{"formula": "(0001) surface of β-Si3N4 with NH2 and NH coverages of 6.0 and 6.0 nm⁻²", "case": "O atom (in C4H8O; bonded to C, and to Si of the surface) of reacted butanal (turned into C4H10NO (with NH2 from the slab, on Si)), coverage 0.67 per nm²", "xc": "r²SCAN ΔSCF on r²SCAN+rVV10 geometries", "remark": "not checked against measurements; other products may be lower", "core-level O 1s binding-energy shift (relative to O bonded to C in gaseous butanal) [eV]": -2.38, "initial-state part of the O 1s shift (relative to O bonded to C in gaseous butanal) [eV]": -0.83, "final-state (screening) part of the O 1s shift (relative to O bonded to C in gaseous butanal) [eV]": -1.55}
{"formula": "α-cristobalite SiO2(101) with 4.9 single silanols per nm²", "case": "surface O atom (bonded to Si, and to Si of the adsorbate; 0.3 Å below the adsorbate-free surface's top heavy atom) beside the adsorbed product of the step O-Si(nPr)(OMe)2* + H → O-Si(OMe)2* + C3H8 (earlier: Si(nPr)(OMe)3 binds at O-H and loses OMe as MeOH), coverage 0.61 per nm²", "xc": "PBEsol ΔSCF on r²SCAN+rVV10 geometries", "remark": "its lab check passed, but had no case like this; the product may have lower forms", "O 1s binding energy (referenced to the vacuum level of the adsorbate-free surface, calibrated to one measured line) [eV]": 538.14, "O 1s core-level shift with respect to the substrate line [eV]": 0.20}
{"formula": "helium–hafnium neutral-atom pair in isolation", "case": "lowest electronic state found", "xc": "scalar-relativistic r²SCAN", "gap from the lowest to the next electron configuration found with the atoms 2.2 Å apart [eV]": 0.15, "gap from the lowest to the next electron configuration found with the atoms 2.4 Å apart [eV]": 0.10, "gap from the lowest to the next electron configuration found with the atoms 2.6 Å apart [eV]": 0.06, "gap from the lowest to the next electron configuration found with the atoms 2.8 Å apart [eV]": 0.02, "gap from the lowest to the next electron configuration found with the atoms 3.25 Å apart [eV]": 0.02}
{"formula": "gaseous YH⁺", "case": "doublet, cation of: yttrium monohydride", "xc": "ωB97X-D3(BJ)", "Y partial atomic charge (Hirshfeld) [e]": 1.18, "H partial atomic charge (Hirshfeld) [e]": -0.18, "Hirshfeld spin population on the Y atom": 1.00, "Hirshfeld spin population on the H atom": 0.00}
{"formula": "Ru-Al compound RuAl", "sg": "Pm-3m", "case": "freestanding 1.05-nm-thick (110)-oriented thin film, 5 atomic layers, with 7.9 O atoms/nm² adsorbed in an ordered layer on the top face", "xc": "RPBE on rescaled r²SCAN geometries", "remark": "not checked against measurements", "E_ads per O atom (vs. ½ O2, negative = exothermic, ZPE excluded) [eV]": -2.77}
{"formula": "the gas-phase reaction Sb(NMe2)3 + HF → SbF(NMe2)2 + HNMe2", "xc": "transition-state theory on r²SCAN-D4//PBE0-D3(BJ)", "remark": "not checked against measurements; the reactants first form a complex; the barrier from the reactants' complex may be much higher", "log10(k′/s⁻¹), with k′ the pseudo-first-order rate constant at 100 Pa co-reactant and 400 °C": 6.7}
{"formula": "anatase TiO2 with 2 Mg for Ti and 2 O vacancies in 8 formula units", "case": "lowest arrangement found, stress-free, space group P21, the ideal anatase cell's axes a ≤ b, single domain at 0 K and fixed strain", "xc": "DFT (LDA)", "remark": "the same calculation in r2SCAN+rVV10 missed its lab check; the anatase cell is probably only metastable; the anatase cell is partly reconstructed", "large-signal permittivity along c over ±1 MV/cm": 21.8, "induced polarization P_ind at E = 1 MV/cm (along c, stiffer polarity) [μC/cm2]": 1.84, "stored energy density U for a 1 MV/cm field in the less polarizable sense of the c axis [J/cm³]": 0.91, "polarization change ΔP from 0 to 1 MV/cm along the softer of the ±c directions [μC/cm2]": 1.84, "electrostatic energy density stored under a field of 1 MV/cm applied in the softer sense of the c axis [J/cm³]": 0.92}
{"formula": "reaction Ni(tmeda)Cl2(g) + 5/6 Si3H8(g) → NiSi2(s) + tmeda(g) + 1/2 SiCl4(g) + 10/3 H2(g)", "case": "tmeda: tetramethylethylenediamine", "xc": "RPBE//rev-vdW-DF2", "remark": "this method missed its lab check, putting depositions too far uphill", "electronic contribution to the reaction energy [eV]": -2.18, "reaction free energy ΔG(T = 200 °C, p_i = 1 bar for each gas) [eV]": -3.99, "reaction free energy ΔG(T = 300 °C, p_i = 1 bar for each gas) [eV]": -4.31, "reaction free energy ΔG(T = 400 °C, p_i = 1 bar for each gas) [eV]": -4.64}
{"formula": "amorphous 2:1:3 indium-gallium-zinc oxide", "case": "O atom (bonded to 1 In and 3 Zn; 2.92 Å from the defect) at an O vacancy holding one H (charge +1; as H on metal; the missing O was bonded to 1 In, 1 Ga and 2 Zn; nearest metals Ga at 1.8 Å, Zn at 2.0 Å, Zn at 2.4 Å, In at 2.6 Å and Zn at 3.5 Å)", "xc": "LAK on r²SCAN geometries", "remark": "such values missed their lab check; a learned potential made the glass", "C_Q(¹⁷O) [MHz]": -1.79}
{"formula": "copper–ruthenium neutral-atom pair in isolation", "case": "lowest electronic state found", "xc": "scalar-relativistic r²SCAN", "gap from the lowest to the next electron configuration found with the atoms 2 Å apart [eV]": 0.09, "gap from the lowest to the next electron configuration found with the atoms 2.2 Å apart [eV]": 0.08}
{"formula": "gas-phase reaction AlH3(NEtMe2) + NH3 → AlH2(NH2)(NEtMe2) + H2", "xc": "PBE0-D3(BJ)", "remark": "not checked against measurements", "ΔrH(298 K) [kJ mol⁻¹]": -59.5, "molar reaction entropy Δ_rS_m at 298 K and 1 bar [J/(mol K)]": -36}
{"formula": "amorphous InGaZnO4 (cooled at 270 K/ps)", "case": "O atom (bonded to 1 In, 1 Ga and 1 Zn at 1.80 to 2.05 Å), defect-free, quenched sample 8", "xc": "r²SCAN with semicore states", "remark": "such values missed their lab check; a learned potential made the glass", "C_Q(¹⁷O) [MHz]": 4.34}